Calculated properties

Task: estimate the DFT (r2SCAN) result for CdPd (space group Pm-3m).
Answer: density of states within about 0.2 eV of the Fermi energy 0.381 states/eV per atom, elastic stiffness c11 122.1 GPa, elastic stiffness c12 127.9 GPa and elastic stiffness c44 69.40 GPa

Task: estimate the DFT (PBEsol) result for AgCo4 (space group I4/m).
Answer: density of states within about 0.2 eV of the Fermi energy 0.965 states/eV per atom, spin polarisation of the electronic states near the Fermi level -68.03 %, largest on-site spin moment 1.643 μ_B, MAE (positive for easy axis) 0.038 meV/atom, magneto-crystalline anisotropy energy (MAE) per volume (positive values favour an easy axis) 0.528 MJ/m³ and local orbital moment on the most magnetic species 0.081 μ_B